HSE06@PBE gives Cs<sub>2</sub>SnBr<sub>3</sub>I<sub>3</sub> (space group Fmm2, No. 42) (under +4.5% shear between [001] and [010]) a theoretical smallest direct gap of 1.075 eV. As measured, unstrained Cs2SnBr3I3 (cubic, Fm-3m) has a band gap of 1.43 eV.